DFT results

We ran PBEsol+SOC on AgPbAlTe3 [Cm] and found that its average electron effective mass is 0.25 m_0. We ran HSE06 hybrid DFT on BaPb3SbSe2Br [Immm] and found that its average electron effective mass is 0.18 m_0. We ran DFT (PBEsol) on CsBiS2 [R3m] and found that its average electron effective mass is 0.22 m_0. We ran DFT-LDA on PbCd2S3 [Imm2] (remark: doubtful) and found that its average electron effective mass is 0.44 m_0. When TiSiC2 [R3m] is calculated with DFT (PBEsol) (remark: doubtful), the average electron effective mass is 0.77 m_0. We ran r2SCAN+D3(BJ) on Li3NbSeTe3 [R3m] and found that its average electron effective mass is 0.85 m_0. When Ba2TlVO6 [Fm-3m] is calculated with SCAN+rVV10, the average electron effective mass is 0.32 m_0. When Cs2H4AsP [Imm2] is calculated with r2SCAN meta-GGA, the average electron effective mass is 0.99 m_0.